HSE gives hexagonal Ba2CuZn (space group No. 194) (remark: doubtful: it includes the strain energy of another functional's geometry) a formation enthalpy of -0.12 eV atom⁻¹.